Calculated properties

Se substituting for Si at the ScSi(010)/Si(001) interface, 0.42×10¹⁴ cm⁻² / r²SCAN (remark: an idealized interface; this method failed its lab check) / solute segregation energy ΔE_seg referenced to a bulk-like site in Si -2.70 eV / energy of segregation to the interface from within ScSi -0.44 eV
NiSi(001)/Si(001) interface with As substituted for Si, 0.56×10¹⁴ cm⁻² / r²SCAN (remark: the contact is strongly strained; the reference site may not be converged; an idealized interface; this method failed its lab check) / solute segregation energy ΔE_seg referenced to a bulk-like site in Si -0.73 eV / energy of segregation to the interface from within NiSi -1.11 eV